Relaxed structures from a DFT study of Li on Ga's site next to Sn on Ga's site in GaN (P63mc)

They can include metastable forms and reference structures, such as a clean host or a free molecule. Learned potentials proposed many of the starting structures, and made any amorphous part.

A periodic cell (Ga148LiN150Sn, charge +1), relaxed in r2SCAN:
300
Lattice="15.919 0 0 -7.9595 13.7863 0 0 0 15.5531" pbc="T T T"
Ga 3.183 1.846 0.003
Ga 6.372 1.846 0.004
Ga 9.544 1.846 0.004
Ga 12.732 1.847 0.004
Ga 7.958 4.6 -0.001
Ga 6.37 7.352 0
Ga 9.546 7.353 0
Ga -4.782 10.104 0.004
Ga -1.594 10.114 0
Ga 1.591 10.113 0
Ga 4.78 10.104 0.004
Ga 7.958 10.103 0.003
Ga -6.378 12.858 0.011
Ga -3.186 12.869 0.001
Ga -0.001 12.869 0.001
Ga 3.183 12.869 0.001
Ga 6.375 12.857 0.011
N -1.676 4.641 1.917
N 1.673 4.641 1.917
N 4.793 4.6 1.949
N 11.123 4.6 1.95
N -0.002 1.704 1.959
N 3.183 1.837 1.957
N 6.368 1.839 1.955
N 9.548 1.839 1.955
N 12.733 1.837 1.957
N 7.958 4.597 1.952
N -3.198 7.364 1.951
N -0.001 7.35 1.95
N 3.196 7.364 1.95
N 6.369 7.352 1.953
N 9.547 7.352 1.953
N -4.778 10.103 1.954
N -1.594 10.11 1.953
N 1.591 10.11 1.953
N 4.775 10.103 1.954
N 7.958 10.101 1.955
N -6.362 12.835 1.957
N 6.359 12.835 1.957
N -3.185 12.865 1.953
N -0.001 12.867 1.953
N 3.182 12.865 1.953
Sn -0.001 3.627 2.531
Ga 1.601 0.877 2.592
Ga 4.779 0.914 2.595
Ga 7.958 0.916 2.596
Ga 11.137 0.914 2.595
Ga 14.315 0.877 2.592
Ga 3.233 3.669 2.597
Ga 6.377 3.675 2.595
Ga 9.539 3.676 2.595
Ga 12.684 3.669 2.597
Ga 4.782 6.437 2.595
Ga 7.958 6.434 2.595
Ga 11.134 6.437 2.595
Ga -1.612 6.475 2.596
Ga 1.609 6.474 2.596
Ga -3.188 9.198 2.596
Ga -0.001 9.197 2.593
Ga 3.185 9.198 2.596
Ga 6.367 9.187 2.596
Ga 9.549 9.187 2.596
Ga -4.769 11.936 2.598
Ga -1.592 11.948 2.594
Ga 1.589 11.948 2.594
Ga 4.766 11.936 2.598
Ga 7.958 11.933 2.601
N 4.777 0.918 4.546
N 7.958 0.918 4.546
N 11.14 0.918 4.547
N 3.184 3.675 4.546
N 6.368 3.675 4.547
N 9.549 3.675 4.547
N 12.733 3.675 4.546
N -1.594 6.433 4.544
N 1.591 6.433 4.544
N 4.774 6.432 4.546
N 7.958 6.432 4.546
N 11.142 6.432 4.546
N -3.184 9.19 4.547
N -0.001 9.189 4.545
N 3.181 9.19 4.547
N 6.365 9.189 4.548
N 9.551 9.189 4.548
N -4.773 11.943 4.549
N -1.592 11.947 4.546
N 1.589 11.947 4.546
N 4.77 11.943 4.549
N 1.6 0.909 4.555
N 14.316 0.909 4.556
N -0.001 3.677 4.611
N 7.958 11.944 4.551
Ga -0.001 1.8 5.203
Ga 3.186 1.832 5.191
Ga 6.368 1.837 5.187
Ga 9.548 1.837 5.187
Ga 12.73 1.832 5.191
Ga -1.618 4.609 5.212
Ga 1.615 4.609 5.212
Ga 4.781 4.596 5.189
Ga 7.958 4.596 5.188
Ga 11.135 4.596 5.189
Ga -3.19 7.356 5.19
Ga -0.001 7.355 5.19
Ga 3.187 7.356 5.19
Ga 6.368 7.352 5.187
Ga 9.548 7.352 5.188
Ga -4.777 10.107 5.189
Ga -1.593 10.111 5.187
Ga 1.59 10.11 5.187
Ga 4.774 10.107 5.189
Ga 7.958 10.105 5.188
Ga -6.365 12.857 5.192
Ga -3.183 12.865 5.187
Ga -0.001 12.866 5.187
Ga 3.18 12.865 5.187
Ga 6.362 12.857 5.192
N -0.001 1.834 7.146
N 3.184 1.839 7.142
N 6.367 1.838 7.138
N 9.549 1.838 7.138
N 12.733 1.839 7.142
N -1.596 4.597 7.149
N 1.594 4.597 7.149
N 4.775 4.595 7.139
N 7.958 4.595 7.139
N 11.141 4.595 7.139
N -3.185 7.352 7.14
N -0.001 7.352 7.14
N 3.182 7.352 7.139
N 6.366 7.352 7.139
N 9.55 7.352 7.139
N -4.777 10.108 7.14
N -1.593 10.11 7.139
N 1.59 10.11 7.139
N 4.774 10.108 7.14
N 7.958 10.107 7.14
N -6.368 12.864 7.143
N -3.184 12.866 7.139
N -0.001 12.867 7.139
N 3.182 12.866 7.139
N 6.365 12.864 7.143
Ga 1.594 0.915 7.781
Ga 4.777 0.918 7.777
Ga 7.958 0.918 7.778
Ga 11.139 0.918 7.777
Ga 14.323 0.915 7.781
Ga -0.001 3.674 7.78
Ga 3.188 3.675 7.783
Ga 6.368 3.676 7.778
Ga 9.548 3.676 7.778
Ga 12.729 3.675 7.783
Ga -1.594 6.438 7.785
Ga 1.591 6.438 7.785
Ga 4.776 6.434 7.778
Ga 7.958 6.433 7.778
Ga 11.141 6.434 7.778
Ga -3.185 9.192 7.778
Ga -0.001 9.193 7.778
Ga 3.182 9.192 7.778
Ga 6.366 9.189 7.778
Ga 9.55 9.189 7.778
Ga -4.775 11.946 7.778
Ga -1.593 11.948 7.778
Ga 1.59 11.948 7.778
Ga 4.772 11.946 7.778
Ga 7.958 11.944 7.777
N 1.59 0.92 9.732
N 4.776 0.919 9.729
N 7.958 0.92 9.731
N 11.14 0.919 9.729
N 14.326 0.92 9.732
N -0.001 3.677 9.731
N 3.184 3.679 9.731
N 6.367 3.677 9.73
N 9.55 3.677 9.73
N 12.733 3.679 9.731
N -1.593 6.436 9.734
N 1.591 6.436 9.734
N 4.775 6.435 9.729
N 7.958 6.434 9.73
N 11.141 6.435 9.73
N -3.185 9.192 9.731
N -0.001 9.193 9.73
N 3.182 9.192 9.731
N 6.366 9.191 9.731
N 9.55 9.191 9.731
N -4.775 11.948 9.731
N -1.593 11.949 9.731
N 1.59 11.949 9.731
N 4.773 11.948 9.731
N 7.958 11.946 9.728
Ga -0.001 1.841 10.37
Ga 3.185 1.84 10.362
Ga 6.367 1.839 10.368
Ga 9.549 1.839 10.368
Ga 12.731 1.84 10.362
Ga -1.593 4.596 10.371
Ga 1.591 4.596 10.371
Ga 4.777 4.598 10.367
Ga 7.958 4.597 10.367
Ga 11.139 4.598 10.367
Ga -3.188 7.355 10.367
Ga -0.001 7.356 10.369
Ga 3.185 7.355 10.367
Ga 6.367 7.353 10.368
Ga 9.549 7.354 10.368
Ga -4.778 10.11 10.368
Ga -1.593 10.112 10.368
Ga 1.591 10.111 10.368
Ga 4.775 10.11 10.368
Ga 7.958 10.109 10.368
Ga -6.37 12.865 10.363
Ga -3.185 12.868 10.369
Ga -0.001 12.868 10.369
Ga 3.182 12.868 10.369
Ga 6.368 12.865 10.363
N -0.001 1.843 12.327
N 3.188 1.842 12.31
N 6.367 1.839 12.322
N 9.55 1.839 12.322
N 12.729 1.842 12.311
N -1.597 4.597 12.321
N 1.594 4.597 12.321
N 4.779 4.599 12.32
N 7.958 4.597 12.321
N 11.137 4.599 12.32
N -3.189 7.357 12.32
N -0.001 7.357 12.32
N 3.186 7.357 12.32
N 6.367 7.354 12.321
N 9.549 7.354 12.321
N -4.778 10.112 12.322
N -1.593 10.113 12.322
N 1.591 10.113 12.322
N 4.776 10.112 12.322
N 7.958 10.109 12.322
N -6.371 12.862 12.313
N -3.186 12.869 12.324
N -0.001 12.869 12.323
N 3.183 12.869 12.324
N 6.368 12.862 12.314
Ga 3.189 3.677 12.949
Ga 12.728 3.677 12.949
Ga 1.594 0.919 12.955
Ga 4.773 0.921 12.96
Ga 7.958 0.92 12.959
Ga 11.143 0.921 12.959
Ga 14.323 0.919 12.953
Ga -0.001 3.683 12.999
Ga 6.369 3.677 12.958
Ga 9.548 3.677 12.958
Ga -1.595 6.44 12.952
Ga 1.592 6.44 12.952
Ga 4.776 6.436 12.958
Ga 7.958 6.435 12.959
Ga 11.14 6.436 12.958
Ga -3.186 9.195 12.957
Ga -0.001 9.195 12.959
Ga 3.183 9.195 12.957
Ga 6.367 9.191 12.96
Ga 9.55 9.191 12.96
Ga 7.958 11.946 12.959
Ga -4.779 11.951 12.958
Ga -1.594 11.95 12.959
Ga 1.591 11.95 12.959
Ga 4.776 11.951 12.958
N 1.714 0.844 14.863
N 14.2 0.843 14.862
N 4.788 0.92 14.914
N 7.958 0.919 14.913
N 11.128 0.92 14.915
N 3.197 3.678 14.904
N 6.371 3.678 14.912
N 9.546 3.678 14.912
N 12.719 3.678 14.904
N -0.002 3.751 14.913
N 4.777 6.437 14.913
N 7.958 6.435 14.913
N 11.139 6.437 14.913
N -1.605 6.461 14.905
N 1.602 6.461 14.905
N -3.187 9.2 14.911
N -0.001 9.197 14.914
N 3.184 9.2 14.911
N 6.366 9.189 14.914
N 9.55 9.189 14.914
N -4.771 11.94 14.912
N 4.768 11.941 14.912
N 7.958 11.938 14.914
N -1.593 11.951 14.914
N 1.59 11.951 14.914
Li 0 1.823 15.528
Ga -1.602 4.604 15.493
Ga 1.599 4.604 15.493
Ga 4.783 4.6 15.548
Ga 11.133 4.601 15.548
Ga -0.001 7.356 15.544
Ga -3.197 7.362 15.551
Ga 3.194 7.362 15.551

A periodic cell (Ga148LiN150Sn, net moment 1 μB), relaxed in r2SCAN:
300
Lattice="15.919 0 0 -7.9595 13.7863 0 0 0 15.5531" pbc="T T T"
Ga 3.233 1.84 0.006
Ga 6.378 1.838 0.002
Ga 9.543 1.84 0
Ga 1.601 4.634 0.001
Ga 4.779 4.599 0.002
Ga 7.961 4.597 0.001
Ga -0.007 7.363 0.001
Ga 3.187 7.363 0.003
Ga 6.367 7.351 0
Ga -4.772 10.101 0.001
Ga -1.593 10.112 0
Ga 1.589 10.112 0.001
Ga 4.771 10.102 0.002
Ga -6.348 12.823 0.003
Ga 6.349 12.827 0.001
Ga -3.176 12.862 0.001
Ga 0 12.867 0.001
Ga 3.176 12.865 0
N 0.001 1.833 2.021
N 3.185 1.838 1.956
N 6.369 1.839 1.955
N 9.55 1.84 1.953
N 12.734 1.839 1.952
N -1.6 4.605 1.96
N 1.604 4.606 1.966
N 4.778 4.596 1.955
N 7.959 4.597 1.953
N 11.141 4.597 1.951
N -3.189 7.358 1.953
N 0 7.356 1.956
N 3.187 7.358 1.956
N 6.367 7.353 1.953
N 9.549 7.353 1.952
N -4.778 10.11 1.955
N -1.593 10.112 1.954
N 1.592 10.112 1.954
N 4.776 10.11 1.954
N 7.958 10.111 1.952
N -6.367 12.865 1.954
N -3.184 12.868 1.955
N 0 12.869 1.954
N 3.184 12.869 1.954
N 6.366 12.866 1.952
Ga 1.615 0.904 2.621
Ga 4.782 0.918 2.598
Ga 7.96 0.919 2.595
Ga 11.138 0.92 2.595
Ga 14.303 0.906 2.618
Ga -0.001 3.713 2.606
Ga 3.187 3.682 2.6
Ga 6.369 3.678 2.594
Ga 9.551 3.679 2.592
Ga 12.733 3.683 2.594
Ga -1.597 6.442 2.595
Ga 1.594 6.443 2.598
Ga 4.776 6.435 2.594
Ga 7.959 6.434 2.593
Ga 11.142 6.435 2.591
Ga -3.184 9.192 2.594
Ga -0.001 9.194 2.593
Ga 3.183 9.194 2.595
Ga 6.367 9.19 2.594
Ga 9.55 9.189 2.593
Ga -4.771 11.943 2.597
Ga -1.591 11.948 2.594
Ga 1.591 11.949 2.594
Ga 4.771 11.945 2.596
Ga 7.959 11.945 2.597
N 4.777 0.919 4.547
N 7.959 0.92 4.547
N 11.142 0.92 4.546
N 6.368 3.677 4.546
N 9.55 3.677 4.544
N 12.734 3.676 4.547
N -1.594 6.437 4.547
N 1.592 6.437 4.55
N 4.775 6.434 4.546
N 7.958 6.434 4.546
N 11.142 6.435 4.543
N -3.185 9.193 4.545
N -0.001 9.195 4.545
N 3.183 9.193 4.547
N 6.367 9.191 4.546
N 9.55 9.191 4.545
N -4.776 11.948 4.547
N -1.592 11.95 4.546
N 1.592 11.95 4.546
N 4.775 11.949 4.547
N 7.959 11.949 4.547
N 1.595 0.917 4.558
N 14.323 0.917 4.557
N 0 3.68 4.551
N 3.185 3.675 4.551
Ga -0.001 1.841 5.189
Ga 3.188 1.839 5.193
Ga 6.369 1.839 5.187
Ga 9.551 1.84 5.186
Ga 12.731 1.841 5.192
Ga -1.595 4.6 5.188
Ga 1.592 4.599 5.189
Ga 4.777 4.597 5.186
Ga 7.96 4.596 5.186
Ga 11.142 4.597 5.185
Ga -3.186 7.354 5.185
Ga -0.002 7.357 5.184
Ga 3.184 7.355 5.186
Ga 6.367 7.353 5.186
Ga 9.551 7.352 5.186
Ga -4.776 10.109 5.186
Ga -1.593 10.111 5.185
Ga 1.591 10.111 5.186
Ga 4.775 10.11 5.187
Ga 7.959 10.108 5.186
Ga -6.368 12.863 5.194
Ga -3.183 12.867 5.187
Ga 0 12.868 5.186
Ga 3.182 12.868 5.186
Ga 6.366 12.864 5.194
N -0.001 1.838 7.137
N 3.184 1.836 7.14
N 6.368 1.839 7.138
N 9.551 1.839 7.137
N 12.735 1.838 7.139
N -1.593 4.596 7.136
N 1.59 4.595 7.139
N 4.776 4.596 7.138
N 7.959 4.595 7.138
N 11.141 4.597 7.135
N -3.187 7.354 7.134
N -0.002 7.357 7.132
N 3.184 7.354 7.137
N 6.366 7.352 7.139
N 9.55 7.352 7.138
N -4.777 10.109 7.137
N -1.593 10.111 7.137
N 1.591 10.111 7.137
N 4.775 10.11 7.138
N 7.958 10.108 7.138
N -6.369 12.866 7.142
N -3.184 12.867 7.137
N 0 12.868 7.138
N 3.183 12.868 7.137
N 6.367 12.867 7.142
Ga 1.589 0.92 7.784
Ga 4.777 0.918 7.777
Ga 7.96 0.92 7.777
Ga 11.143 0.92 7.777
Ga 14.328 0.922 7.784
Ga -0.005 3.675 7.785
Ga 3.183 3.676 7.771
Ga 6.367 3.677 7.778
Ga 9.553 3.678 7.778
Ga 12.735 3.679 7.777
Ga -1.593 6.436 7.776
Ga 1.588 6.437 7.77
Ga 4.774 6.434 7.778
Ga 7.959 6.434 7.778
Ga 11.144 6.433 7.779
Ga -3.184 9.19 7.777
Ga -0.002 9.192 7.777
Ga 3.182 9.191 7.777
Ga 6.367 9.19 7.778
Ga 9.551 9.19 7.778
Ga -4.775 11.946 7.777
Ga -1.592 11.948 7.777
Ga 1.591 11.949 7.777
Ga 4.774 11.948 7.777
Ga 7.959 11.946 7.779
N 1.594 0.917 9.731
N 4.78 0.917 9.728
N 7.96 0.919 9.729
N 11.14 0.918 9.728
N 14.326 0.919 9.731
N -0.004 3.674 9.734
N 3.186 3.673 9.72
N 6.366 3.677 9.731
N 9.55 3.677 9.73
N 12.731 3.676 9.718
N -1.592 6.443 9.716
N 1.587 6.441 9.718
N 4.772 6.432 9.732
N 7.957 6.433 9.731
N 11.143 6.433 9.73
N -3.184 9.192 9.727
N -0.001 9.195 9.728
N 3.181 9.19 9.729
N 6.366 9.188 9.73
N 9.55 9.189 9.73
N -4.773 11.945 9.727
N -1.591 11.949 9.729
N 1.591 11.949 9.729
N 4.772 11.945 9.728
N 7.959 11.944 9.729
Ga 1.583 4.595 10.347
Ga 0.001 1.84 10.42
Ga 3.186 1.837 10.359
Ga 6.369 1.838 10.367
Ga 9.551 1.84 10.367
Ga 12.733 1.844 10.361
Ga -1.598 4.605 10.397
Ga 4.77 4.593 10.368
Ga 7.959 4.595 10.368
Ga 11.148 4.594 10.373
Ga -3.18 7.352 10.372
Ga -0.007 7.354 10.366
Ga 3.177 7.35 10.366
Ga 6.365 7.35 10.368
Ga 9.553 7.35 10.369
Ga -4.775 10.107 10.367
Ga -1.594 10.11 10.367
Ga 1.589 10.111 10.368
Ga 4.773 10.107 10.366
Ga 7.959 10.107 10.369
Ga -6.366 12.863 10.363
Ga -3.183 12.865 10.366
Ga 0 12.868 10.367
Ga 3.183 12.868 10.367
Ga 6.366 12.865 10.363
N 0.01 1.758 12.332
N 3.198 1.829 12.314
N 6.371 1.836 12.321
N 9.548 1.838 12.32
N 12.725 1.839 12.313
N 4.779 4.592 12.324
N 7.954 4.594 12.322
N 11.13 4.593 12.324
N -1.662 4.654 12.286
N 1.736 4.685 12.26
N 6.362 7.348 12.323
N 9.547 7.35 12.322
N -3.195 7.374 12.321
N -0.007 7.365 12.32
N 3.185 7.36 12.321
N -4.777 10.104 12.32
N -1.594 10.115 12.321
N 1.589 10.113 12.322
N 4.771 10.101 12.32
N 7.956 10.102 12.323
N -6.352 12.831 12.314
N 6.354 12.837 12.315
N -3.18 12.863 12.321
N 0 12.868 12.321
N 3.18 12.866 12.322
Ga 1.594 0.899 12.898
Ga 14.326 0.913 12.896
Li -0.087 3.655 12.939
Ga 12.765 3.69 12.948
Ga -1.601 6.418 12.949
Ga 7.959 11.944 12.949
Ga 4.783 0.911 12.955
Ga 7.961 0.917 12.959
Ga 11.142 0.922 12.953
Ga 3.184 3.652 12.972
Ga 6.37 3.669 12.963
Ga 9.551 3.675 12.961
Ga 4.769 6.431 12.961
Ga 7.958 6.432 12.96
Ga 11.148 6.433 12.954
Ga 1.571 6.455 12.971
Ga -3.185 9.193 12.96
Ga -0.007 9.195 12.96
Ga 3.176 9.196 12.962
Ga 6.364 9.187 12.959
Ga 9.552 9.187 12.958
Ga -4.767 11.934 12.956
Ga -1.589 11.948 12.959
Ga 1.589 11.95 12.96
Ga 4.766 11.939 12.956
N 1.678 0.866 14.881
N 4.796 0.913 14.912
N 7.96 0.918 14.913
N 11.126 0.915 14.91
N 14.245 0.871 14.879
N 3.185 3.673 14.922
N 6.369 3.676 14.916
N 9.549 3.676 14.915
N 12.737 3.678 14.915
N 0.008 3.801 14.933
N 4.774 6.434 14.915
N 7.957 6.433 14.914
N 11.142 6.436 14.912
N -1.601 6.464 14.912
N 1.597 6.463 14.918
N -3.184 9.198 14.915
N -0.001 9.2 14.914
N 3.181 9.196 14.914
N 6.365 9.19 14.914
N 9.551 9.19 14.914
N -4.762 11.935 14.913
N -1.588 11.949 14.914
N 1.589 11.949 14.914
N 4.762 11.935 14.912
N 7.959 11.948 14.912
Sn 0.004 1.882 15.49
Ga -1.598 4.637 15.541
Ga 11.144 4.599 15.548
Ga 12.688 1.85 15.551
Ga -3.189 7.362 15.55
Ga 9.551 7.351 15.551
Ga 7.959 10.103 15.551

A periodic cell (Ga148LiN150Sn, charge -1), relaxed in r2SCAN:
300
Lattice="15.919 0 0 -7.9595 13.7863 0 0 0 15.5531" pbc="T T T"
Ga 6.376 1.841 -0.002
Ga 9.54 1.841 -0.002
Ga 7.958 4.597 -0.001
Ga -4.772 10.102 0
Ga 4.769 10.102 0
Ga -6.349 12.828 -0.001
Ga 6.346 12.829 -0.001
Ga -3.178 12.865 -0.002
Ga -0.001 12.867 -0.001
Ga 3.175 12.865 -0.001
N -0.001 1.83 2.016
N 3.185 1.839 1.952
N 6.368 1.839 1.954
N 9.548 1.839 1.954
N 12.732 1.839 1.952
N -1.606 4.606 1.962
N 1.603 4.606 1.962
N 4.778 4.597 1.952
N 7.958 4.598 1.954
N 11.138 4.597 1.952
N -3.19 7.359 1.953
N -0.001 7.356 1.952
N 3.187 7.359 1.953
N 6.368 7.354 1.952
N 9.548 7.354 1.952
N -4.779 10.111 1.955
N -1.594 10.112 1.953
N 1.591 10.112 1.953
N 4.776 10.111 1.955
N 7.958 10.112 1.952
N -6.368 12.865 1.953
N -3.185 12.868 1.954
N -0.001 12.869 1.954
N 3.182 12.868 1.954
N 6.365 12.865 1.953
Ga 1.613 0.908 2.615
Ga 4.779 0.92 2.594
Ga 7.958 0.92 2.594
Ga 11.137 0.92 2.594
Ga 14.303 0.908 2.615
Ga -0.001 3.713 2.596
Ga 3.184 3.684 2.593
Ga 6.367 3.679 2.591
Ga 9.55 3.679 2.591
Ga 12.732 3.684 2.593
Ga -1.597 6.441 2.592
Ga 1.594 6.441 2.592
Ga 4.775 6.435 2.589
Ga 7.958 6.435 2.592
Ga 11.142 6.435 2.59
Ga -3.185 9.192 2.592
Ga -0.001 9.191 2.59
Ga 3.182 9.192 2.592
Ga 6.366 9.19 2.592
Ga 9.55 9.19 2.592
Ga -4.773 11.945 2.595
Ga -1.592 11.948 2.593
Ga 1.589 11.948 2.593
Ga 4.77 11.945 2.595
Ga 7.958 11.946 2.596
N 4.775 0.919 4.545
N 7.958 0.92 4.546
N 11.141 0.92 4.545
N -0.001 3.68 4.545
N 3.184 3.676 4.547
N 6.367 3.677 4.544
N 9.549 3.677 4.544
N 12.732 3.676 4.547
N -1.594 6.438 4.545
N 1.591 6.438 4.545
N 4.775 6.435 4.543
N 7.958 6.435 4.545
N 11.141 6.435 4.543
N -3.186 9.193 4.545
N -0.001 9.194 4.543
N 3.183 9.193 4.545
N 6.367 9.192 4.545
N 9.549 9.192 4.545
N -4.777 11.949 4.547
N -1.593 11.949 4.545
N 1.59 11.949 4.545
N 4.775 11.949 4.547
N 7.958 11.949 4.547
N 1.594 0.917 4.555
N 14.322 0.917 4.555
Ga -0.001 1.844 5.189
Ga 3.186 1.842 5.193
Ga 6.367 1.84 5.186
Ga 9.549 1.84 5.186
Ga 12.73 1.842 5.193
Ga -1.594 4.599 5.187
Ga 1.591 4.599 5.187
Ga 4.775 4.597 5.186
Ga 7.958 4.596 5.186
Ga 11.142 4.597 5.186
Ga -3.185 7.353 5.186
Ga -0.001 7.355 5.185
Ga 3.183 7.353 5.186
Ga 6.366 7.352 5.186
Ga 9.551 7.352 5.186
Ga -4.777 10.109 5.187
Ga -1.593 10.11 5.186
Ga 1.59 10.11 5.186
Ga 4.774 10.109 5.187
Ga 7.958 10.109 5.187
Ga -6.368 12.866 5.194
Ga -3.184 12.868 5.187
Ga -0.001 12.868 5.186
Ga 3.181 12.868 5.187
Ga 6.366 12.866 5.194
N -0.001 1.84 7.134
N 3.183 1.837 7.138
N 6.367 1.839 7.137
N 9.55 1.839 7.137
N 12.733 1.837 7.138
N -1.592 4.596 7.133
N 1.589 4.596 7.133
N 4.776 4.597 7.134
N 7.958 4.596 7.137
N 11.141 4.597 7.134
N -3.187 7.353 7.134
N -0.001 7.355 7.131
N 3.184 7.353 7.134
N 6.366 7.353 7.138
N 9.55 7.353 7.138
N -4.777 10.11 7.137
N -1.593 10.11 7.136
N 1.59 10.11 7.136
N 4.774 10.11 7.137
N 7.958 10.109 7.138
N -6.369 12.867 7.141
N -3.184 12.867 7.137
N -0.001 12.868 7.138
N 3.182 12.867 7.137
N 6.366 12.867 7.141
Ga 1.587 0.924 7.788
Ga 4.774 0.92 7.779
Ga 7.958 0.92 7.778
Ga 11.143 0.92 7.779
Ga 14.329 0.925 7.788
Ga -0.001 3.678 7.798
Ga 3.18 3.679 7.781
Ga 6.364 3.678 7.78
Ga 9.552 3.678 7.78
Ga 12.737 3.68 7.78
Ga -1.591 6.432 7.78
Ga 1.588 6.432 7.78
Ga 4.772 6.433 7.782
Ga 7.958 6.433 7.78
Ga 11.144 6.433 7.782
Ga -3.184 9.188 7.779
Ga -0.001 9.188 7.779
Ga 3.181 9.188 7.779
Ga 6.366 9.19 7.779
Ga 9.551 9.19 7.779
Ga -4.776 11.948 7.779
Ga -1.593 11.947 7.779
Ga 1.59 11.947 7.779
Ga 4.773 11.948 7.779
Ga 7.958 11.948 7.781
N 1.592 0.919 9.731
N 4.779 0.916 9.728
N 7.958 0.918 9.729
N 11.137 0.916 9.728
N 14.324 0.919 9.731
N -0.001 3.676 9.732
N 3.187 3.675 9.717
N 6.367 3.677 9.729
N 9.549 3.677 9.729
N 12.729 3.675 9.717
N -1.591 6.44 9.717
N 1.589 6.44 9.717
N 4.773 6.433 9.731
N 7.958 6.434 9.731
N 11.143 6.433 9.731
N -3.185 9.191 9.728
N -0.001 9.194 9.728
N 3.182 9.191 9.728
N 6.366 9.19 9.73
N 9.55 9.19 9.73
N -4.774 11.945 9.727
N -1.592 11.948 9.729
N 1.59 11.948 9.729
N 4.771 11.945 9.727
N 7.958 11.945 9.729
Ga 3.184 1.846 10.362
Ga 6.366 1.84 10.368
Ga 9.55 1.84 10.368
Ga 12.733 1.846 10.362
Ga -0.001 1.852 10.429
Ga -1.591 4.597 10.412
Ga 1.588 4.597 10.412
Ga 4.766 4.592 10.378
Ga 7.958 4.594 10.371
Ga 11.15 4.592 10.378
Ga -3.176 7.347 10.376
Ga -0.001 7.346 10.371
Ga 3.173 7.347 10.376
Ga 6.363 7.349 10.371
Ga 9.553 7.349 10.371
Ga -4.774 10.107 10.369
Ga -1.592 10.107 10.37
Ga 1.59 10.107 10.37
Ga 4.771 10.107 10.369
Ga 7.958 10.109 10.371
Ga -6.368 12.869 10.366
Ga -3.184 12.867 10.368
Ga -0.001 12.867 10.368
Ga 3.182 12.867 10.368
Ga 6.365 12.869 10.365
N -0.001 1.75 12.337
N 3.199 1.837 12.313
N 6.372 1.836 12.321
N 9.544 1.836 12.321
N 12.717 1.837 12.313
N -1.671 4.642 12.294
N 1.669 4.642 12.294
N 4.796 4.591 12.326
N 7.958 4.594 12.323
N 11.12 4.591 12.326
N -3.193 7.373 12.323
N -0.001 7.36 12.32
N 3.191 7.373 12.323
N 6.367 7.352 12.323
N 9.549 7.352 12.323
N -4.775 10.106 12.321
N -1.592 10.114 12.322
N 1.589 10.114 12.322
N 4.772 10.106 12.321
N 7.958 10.105 12.324
N -6.352 12.834 12.316
N 6.349 12.834 12.316
N -3.18 12.865 12.322
N -0.001 12.867 12.321
N 3.177 12.865 12.322
Ga 1.592 0.915 12.891
Ga 14.325 0.915 12.891
Li -0.001 3.716 12.898
Ga 3.15 3.695 12.942
Ga 12.766 3.695 12.942
Ga -1.591 6.401 12.942
Ga 1.588 6.401 12.942
Ga 7.958 11.95 12.947
Ga 4.776 0.922 12.952
Ga 7.958 0.918 12.958
Ga 11.14 0.922 12.952
Ga 6.368 3.677 12.959
Ga 9.549 3.677 12.959
Ga 4.765 6.429 12.951
Ga 7.958 6.432 12.957
Ga 11.151 6.429 12.951
Ga -3.183 9.189 12.958
Ga -0.001 9.181 12.957
Ga 3.18 9.189 12.958
Ga 6.364 9.188 12.957
Ga 9.553 9.188 12.957
Ga -4.768 11.938 12.955
Ga -1.59 11.946 12.959
Ga 1.588 11.946 12.959
Ga 4.766 11.938 12.955
N 1.677 0.868 14.88
N 4.795 0.914 14.911
N 7.958 0.917 14.914
N 11.122 0.914 14.911
N 14.239 0.868 14.88
N 3.187 3.677 14.916
N 6.37 3.676 14.917
N 9.546 3.676 14.917
N 12.73 3.677 14.916
N 4.776 6.436 14.912
N 7.958 6.434 14.914
N 11.141 6.436 14.912
N -1.602 6.464 14.912
N 1.6 6.464 14.912
N -3.185 9.198 14.915
N -0.001 9.199 14.914
N 3.182 9.198 14.915
N 6.365 9.192 14.914
N 9.551 9.192 14.914
N -4.763 11.935 14.913
N -1.59 11.948 14.915
N 1.587 11.948 14.915
N 4.76 11.935 14.913
N 7.958 11.95 14.912
N -0.001 3.803 14.952
Sn -0.001 1.885 15.476
Ga 3.23 1.851 15.548
Ga 12.686 1.851 15.548
Ga -1.602 4.634 15.536
Ga 1.6 4.634 15.536
Ga 4.774 4.598 15.546
Ga 11.142 4.598 15.546
Ga -3.186 7.36 15.546
Ga -0.001 7.356 15.543
Ga 3.184 7.361 15.546
Ga 6.365 7.351 15.548
Ga 9.551 7.351 15.548
Ga 7.958 10.105 15.549
Ga -1.591 10.11 15.55
Ga 1.589 10.11 15.55
